DFT results

rev-vdW-DF2 gives a single N adatom on bare TaC(100) (remark: the same calculation in r2SCAN+rVV10 missed its lab check on barriers) a lowest hopping diffusion barrier of 1.353 eV.
r2SCAN+rVV10 predicts that carbon-doped t-ZrO2 (P42/nmc), anion-site dopant fraction 3.12%, compensating oxygen-vacancy fraction 3.12% of O sites (σ = 0, Zr32C2O60 supercell) has a ρ of 6.043 g/cm^3 and an effective frequency of the polar phonons of 235 cm⁻¹.
r²SCAN gives an O atom (bonded to 3 In; 3.91 Å from the defect) at interstitial H (charge +1; as a hydroxyl; nearest metals Ga at 2.3 Å, In at 2.5 Å, Ga at 2.8 Å, In at 2.9 Å and Zn at 3.0 Å) in amorphous indium gallium zinc oxide with an atomic ratio of In:Ga:Zn = 5:1:3 (remark: such values missed their lab check; a learned potential made the glass; includes a lasting rearrangement of the glass) a C_Q(¹⁷O) of 5.28 MHz and an asymmetry ηQ of the quadrupole coupling tensor of 0.44.
r²SCAN gives an O atom (bonded to 1 Ga and 2 Zn; 2.81 Å from the defect) at an O vacancy holding two H (charge 0; as two H on metals; the missing O was bonded to 1 Ga and 3 Zn; nearest metals Ga at 1.8 Å, Zn at 2.0 Å, Zn at 2.7 Å, Zn at 2.8 Å and Zn at 3.1 Å) in amorphous gallium zinc oxide with an atomic Ga:Zn ratio of 1:5 (remark: not checked against measurements; a learned potential made the glass; with the core hole its sign may differ) an initial-state O 1s core-level shift (CLS) from the mean O binding energy in the defect-free film of -0.09 eV and an initial-state O 1s core-level binding energy shift relative to the same atom in the defect-free structure of 0.28 eV.
PBEsol (partly with r2SCAN force constants) + T-matrix and Boltzmann transport gives Fe on Si's site in 3C-SiC (F-43m) (charge +2, 2 unpaired electrons, no free-carrier scattering, 1e20 defects/cm³) (remark: the same calculation in r2SCAN missed its lab check on dopants that give free carriers; leaves out scattering by the defect's spin or reorientation; from a small supercell, whose images affect the defect strongly) a mean phonon-defect scattering rate τ⁻¹ at 2 THz from the mass perturbation VM alone of 0.081 ns⁻¹, a mean phonon-defect scattering rate τ⁻¹ at 3 THz from the mass perturbation VM alone of 0.50 ns⁻¹, a mean phonon-defect scattering rate τ⁻¹ at 4 THz from the mass perturbation VM alone of 2.1 ns⁻¹, a mean phonon-defect scattering rate τ⁻¹ at 6 THz from the mass perturbation VM alone of 30 ns⁻¹, a mean phonon-defect scattering rate τ⁻¹ at 8 THz from the mass perturbation VM alone of 83 ns⁻¹ and a mean phonon-defect scattering rate τ⁻¹ at 12 THz from the mass perturbation VM alone of 37 ns⁻¹.
RPBE//rev-vdW-DF2 gives atomic H adsorbed on Al-terminated RuAl(100) precovered with 2.5 Me-amd per nm² (1.61 nm² cell, Me-amd: N,N'-dimethylacetamidinate) (remark: the same calculation in rev-vdW-DF2 missed its lab check on clean surfaces) a formation energy w.r.t. H2 gas of -0.23 eV.
ωB97M-V//r2SCAN+rVV10 predicts that the ligand transfer F* + SiCl(CH3)3 → Cl* + SiF(CH3)3, which hands Cl to a top Hf atom (originally bonded to 5 F and 3 O) on HfO2(-111) (monoclinic, fluorinated surface, 18.3 F/nm²) (periodic surface cell, 1.31 nm² in area) (remark: not checked against measurements; a surface atom is also pulled from its site; the product has a lower form; the starting site has a lower form; the surface is metastable, as it has a lower form) has a ΔE (separated reactants → separated products) of 0.77 eV and a desorption energy of the volatile product of 0.61 eV.
RPBE-D3//r2SCAN+rVV10 predicts that Me3In on the clean (110) face of GaP (undissociated, 0.80 molecules/nm²) (remark: the same calculation in r2SCAN+rVV10 missed its lab check; partly dissociated, with a bond stretched by over 18%; at best metastable, as a reacted form is lower in r2SCAN+rVV10) has an adsorption energy E_ads (negative = exothermic) of -1.27 eV.
HISS gives a normal Si-O bond in the near-interface region of SiO2 on GaN(1-100) (1.3 Å into the amorphous SiO2 from interface 1, total charge 0, reaction: Si-O + HF → Si-F + H-O) (remark: one path at one site in one model; an end point may not be fully relaxed; not checked against measurements) an Ea (forward) of 1.81 eV, a reverse barrier of 0.79 eV and a ΔE_rxn of 1.02 eV.
r²SCAN gives an O atom (bonded to 2 In, 1 Ga and 1 Zn; 3.12 Å from the defect) at interstitial H (charge -1; as a hydroxyl; nearest metals Zn at 2.3 Å, Zn at 2.4 Å, Zn at 2.5 Å, Zn at 2.6 Å and In at 2.8 Å) in amorphous indium gallium zinc oxide with an atomic ratio of In:Ga:Zn = 2:1:3 (remark: not checked against measurements; a learned potential made the glass; metals trap two of the electrons, and in HSE06 such forms are almost never as stable as charge +1; includes a lasting rearrangement of the glass; without the cell's charged background, about 0.2 eV higher per unit of positive charge; with the core hole its sign may differ) an initial-state O 1s core-level shift (CLS) from the mean O binding energy in the defect-free film of 0.41 eV and an initial-state O 1s core-level binding energy shift relative to the same atom in the defect-free structure of 0.36 eV.
r2SCAN+rVV10 gives Mg/Hf co-doped rocksalt Al0.75Sc0.25N with 2.08% Mg and 2.08% Hf on the cation sites (fully relaxed, single Al34Sc12HfMgN48 SQS) a Q_Bader(Al), mean of 2.53 e, a Q_Bader(Sc), mean of 1.89 e, a Q_Bader(Mg), mean of 1.71 e, a Q_Bader(Hf), mean of 2.42 e and a Q_Bader(N), mean of -2.35 e.
r2SCAN+rVV10 gives a shorted capacitor of wurtzite Ga0.67Sc0.33N (0001) between Al-ended NiAl(001) electrodes (8 cation planes thick, ordered alloy with zigzag chains of the rarer cation, CsCl-type NiAl strained to fit the film, abrupt single-domain model) (remark: not checked against measurements) a P⊥(mid-film)/P⊥(bulk) of 104 %.
r²SCAN predicts that an In atom (bonded to 6 O; 3.85 Å from the defect) at an O vacancy holding one H (charge +1; as H on metal; the missing O was bonded to 2 In and 2 Ga; nearest metals Ga at 2.0 Å, In at 2.0 Å, In at 2.2 Å, Ga at 2.5 Å and Ga at 3.7 Å) in amorphous indium gallium oxide with an atomic In:Ga ratio of 2:1 (remark: not checked against measurements; a learned potential made the glass; without the cell's charged background, about 0.2 eV higher per unit of positive charge; with the core hole its sign may differ) has an initial-state In 1s core-level shift (CLS) from the mean In binding energy in the defect-free film of -0.16 eV and an initial-state In 1s core-level binding energy shift relative to the same atom in the defect-free structure of 0.05 eV.
RPBE gives Fe (No. 229) (shear plane (110), shear direction [001], remaining stresses zero) (remark: functionals differ widely for this metal) a true stress in shear at 21% strain of 14.6 GPa.
ωB97M-V/SMD//B3LYP-D4 predicts that the SiO2 model cluster Si(OSiH3)(OH)2-OSiH3 at the second intermediate of its silicon–oxygen bond cleavage by H3PO4 in aqueous medium (4 further explicit waters, etchant at 1 mol/L, associative path; at this point: adduct) has a WBI of the Si–O bond to the leaving group of 0.36, an intrinsic atomic orbital partial charge on the central silicon atom of 1.88 e and an IAO atomic charge on the departing O atom of -0.85 e.
RPBE//rev-vdW-DF2 predicts that the reaction MoO2(acac)2* → MoO(acac)2* + O* on Mo(321) precovered with 5.4 CO per nm² (1.67 nm² cell, acac: acetylacetonate) (remark: the surface itself rearranges; the layer rearranges into a higher form than its reference, and a lower one may exist; the clean surface was searched harder than the layer; it binds differently on the clean surface) has a ΔΔE_TS (covered − clean, each vs. gas phase) of 2.14 eV.